{"compound": "α-NbO2", "space_group": "I41/a", "system": "pressurized to 1.5 GPa", "method": "PET-MAD-S 1.6 (machine-learned potential)", "lowest zone-center optical phonon frequency (negative if imaginary) [cm-1]": 56.11}
{"compound": "Ga2GeMgN4", "space_group": "Pmm2", "method": "PET-OMAD-S (machine-learned potential)", "lowest zone-center optical phonon frequency (negative if imaginary) [cm-1]": 137.2}
{"compound": "ZrNb3Fe", "space_group": "R3m", "method": "PET-OMat-S (machine-learned potential)", "lowest zone-center optical phonon frequency (negative if imaginary) [cm-1]": 144.7}
{"compound": "Al3Co2W3", "space_group": "P-62m", "method": "DFT (PBEsol)", "lowest zone-center optical phonon frequency (negative if imaginary) [cm-1]": 87.26}
{"compound": "IrSn4", "space_group": "P3121", "method": "DFT (PBEsol)", "lowest zone-center optical phonon frequency (negative if imaginary) [cm-1]": 61.61}
{"compound": "Ba2FeO6Pb", "space_group": "P4/mmm", "method": "MACE-MPA-0 (machine-learned potential)", "lowest zone-center optical phonon frequency (negative if imaginary) [cm-1]": -122.0}
{"compound": "AlPd3", "space_group": "P63/mmc", "method": "hybrid DFT (HSE06)", "lowest zone-center optical phonon frequency (negative if imaginary) [cm-1]": -87.27}
{"compound": "Hf3VMoC5", "space_group": "Cm", "method": "PET-OMat-S (machine-learned potential)", "lowest zone-center optical phonon frequency (negative if imaginary) [cm-1]": 120.6}
{"compound": "CdGaPSe", "space_group": "R3m", "method": "PET-OMat-S (machine-learned potential)", "lowest zone-center optical phonon frequency (negative if imaginary) [cm-1]": 49.75}
{"compound": "Co2LaMgSb2", "space_group": "P-3m1", "method": "DFT (PBEsol)", "lowest zone-center optical phonon frequency (negative if imaginary) [cm-1]": 106.5}
{"compound": "CH4N2O", "space_group": "P21212", "system": "at 0.5 GPa", "method": "PET-MAD-S 1.6+D3(BJ) (machine-learned potential)", "lowest zone-center optical phonon frequency (negative if imaginary) [cm-1]": 72.23}
{"compound": "Lu6Cu2ZnAg3", "space_group": "I4mm", "method": "SevenNet-l3i5 (machine-learned potential)", "lowest zone-center optical phonon frequency (negative if imaginary) [cm-1]": 40.33}
{"compound": "Li3NbSeTe3", "space_group": "R3m", "method": "DFT (PBEsol)", "lowest zone-center optical phonon frequency (negative if imaginary) [cm-1]": 27.32, "one-third of the trace of the high-frequency dielectric tensor": 4.497, "n_∞ (orientational average)": 2.121}
{"compound": "LaTaN2O", "space_group": "P3221", "method": "MACE-MPA-0 (machine-learned potential)", "lowest zone-center optical phonon frequency (negative if imaginary) [cm-1]": -112.3}
{"compound": "ordered Sn0.5Ge0.125Si0.375", "space_group": "Cm", "method": "SevenNet-0 (machine-learned potential)", "lowest zone-center optical phonon frequency (negative if imaginary) [cm-1]": 35.01}
{"compound": "RbZn4As3", "space_group": "P4/mmm", "system": "+1% biaxial strain in the (001) plane, other dimensions held", "method": "MACE-MPA-0 (machine-learned potential)", "lowest zone-center optical phonon frequency (negative if imaginary) [cm-1]": 37.30}